Calculated properties

clean Rh(111), Cl atom (bonded to 3 Rh of the surface; one of 2 alike) of reacted SOCl2 (split into OS (on Rh) and 2 × Cl (on Rh)), coverage 1.01 per nm² / PBEsol ΔSCF on r²SCAN+rVV10 geometries (remark: other products may be lower) / Cl 2p3/2 binding energy (referenced to the Fermi level, calibrated to one measured line): 198.70 eV
pristine monoclinic ZrO2(-111), Cl atom (bonded to Si, and to Zr of the surface) of intact adsorbed SiMe3Cl, coverage 0.75 per nm² / PBEsol ΔSCF on r²SCAN+rVV10 geometries (remark: its lab check passed, but had no case like this; at best metastable, as a reacted form is lower) / Cl 2p3/2 binding energy (referenced to the vacuum level of the adsorbate-free surface, calibrated to one measured line): 205.24 eV
bare a-InGaZnO4 surface, Cl atom (bonded to Ti) of intact adsorbed TiCl4, coverage 0.86 per nm² / PBEsol ΔSCF on r²SCAN+rVV10 geometries (remark: its lab check passed, but had no case like this; one small patch, and a learned potential made the glass) / Cl 2p3/2 binding energy (referenced to the vacuum level of the adsorbate-free surface, calibrated to one measured line): 204.18 eV
dried a-SiO2 with strained, exposed Si atoms and 1.4 free OH groups per nm², Cl atom (in Cl3Hf; bonded to Hf; one of 3 alike) of the adsorbed product of the step O-H* + HfCl4 → O-HfCl3* + HCl, coverage 0.69 per nm² / r²SCAN ΔSCF on r²SCAN+rVV10 geometries (remark: its lab check passed, but had no case like this; one small patch, and a learned potential made the glass; the surface is metastable, as it has a lower form; the product may have lower forms) / Cl 2p3/2 binding energy (referenced to the vacuum level of the adsorbate-free surface, calibrated to one measured line): 205.36 eV
(111) surface of TiN with a full oxygen overlayer where the next nitrogen layer would lie and hydrogen on every third oxygen atom, Cl atom (bonded to Mo, and to Ti of the surface; accepting an H bond from O; one of 2 alike) of intact adsorbed MoCl5, coverage 1.08 per nm² / RPBE ΔSCF on r²SCAN+rVV10 geometries (remark: its lab check passed, but had no case like this; an idealized termination; may be in another magnetic state; a bond of the surface opens) / Cl 2p3/2 binding energy (referenced to the Fermi level, calibrated to one measured line): 197.77 eV
HfO2(-111) (monoclinic, hydroxylated, 2.3 terminal OH nm⁻² + 2.3 bridging OH nm⁻²), Cl atom (in Cl2HHfO; bonded to Hf, and to Hf of the surface) of the adsorbed product of the step O-HfCl3* + H2O → O-HfCl2(OH)* + HCl (earlier: HfCl4 binds at O-H and loses Cl as HCl), coverage 0.76 per nm² / r²SCAN ΔSCF on r²SCAN+rVV10 geometries (remark: its lab check passed, but had no case like this; the product may have lower forms) / Cl 2p3/2 binding energy (referenced to the vacuum level of the adsorbate-free surface, calibrated to one measured line): 203.67 eV
(2×2)-O_hcp/Ru(0001) at θ_O = 0.25, Cl atom (in C3H7ClSi; bonded to Si, and to Ru of the surface) of reacted Si(nPr)Cl3 (split into C3H7ClSi (on O and Ru) and 2 × Cl (on Ru)), coverage 0.99 per nm² / r²SCAN ΔSCF on r²SCAN+rVV10 geometries (remark: its lab check passed, but had no case like this; other products may be lower) / Cl 2p3/2 binding energy (referenced to the Fermi level, calibrated to one measured line): 198.71 eV
clean Ir(111), Cl atom (bonded to 3 Ir of the surface) of reacted InCl3 (split into Cl2In (on Ir) and Cl (on Ir)), coverage 0.98 per nm² / PBEsol ΔSCF on r²SCAN+rVV10 geometries (remark: its lab check passed, but had no case like this; other products may be lower) / Cl 2p3/2 binding energy (referenced to the Fermi level, calibrated to one measured line): 198.87 eV
pristine AlN(10-10), Cl atom (bonded to Al of the surface) of reacted HCl (split into Cl (on Al) and H (on N)), coverage 1.08 per nm² / HSE06 ΔSCF on r²SCAN+rVV10 geometries (remark: its lab check passed, but had no case like this; other products may be lower) / Cl 2p3/2 binding energy (referenced to the vacuum level of the adsorbate-free surface, calibrated to one measured line): 203.32 eV
adsorbate-free (111) surface of CoSi2 with Si/Co/Si as its top three atomic layers, Cl atom (bonded to Si and Co of the surface) of reacted SiH3Cl (split into SiH3 (on Co and Si) and Cl (on Co and Si)), coverage 0.91 per nm² / r²SCAN ΔSCF on r²SCAN+rVV10 geometries (remark: its lab check passed, but had no case like this; other products may be lower) / Cl 2p3/2 binding energy (referenced to the Fermi level, calibrated to one measured line): 198.80 eV
hydroxylated (0001) surface of α-Al2O3 with a bridging OH density of 15.3 nm⁻², Cl atom (in Cl2HHfO; bonded to Hf; accepting an H bond from O; Cl-Hf 2.46 Å) of the adsorbed product of the step O-HfCl3* + H2O → O-HfCl2(OH)* + HCl (earlier: HfCl4 binds at O-H and loses Cl as HCl), coverage 0.73 per nm² / r²SCAN ΔSCF on r²SCAN+rVV10 geometries (remark: its lab check passed, but had no case like this; the product may have lower forms) / Cl 2p3/2 binding energy (referenced to the vacuum level of the adsorbate-free surface, calibrated to one measured line): 202.56 eV
Si(100)-(2×1), with one NH2 and one H on each dimer, and every NH2 on the same side of the row, Cl atom (bonded to Mo; one of 2 alike) of intact adsorbed MoO2Cl2, coverage 0.85 per nm² / r²SCAN ΔSCF on r²SCAN+rVV10 geometries (remark: its lab check passed, but had no case like this; at best metastable, as a reacted form is lower) / Cl 2p3/2 binding energy (referenced to the vacuum level of the adsorbate-free surface, calibrated to one measured line): 202.53 eV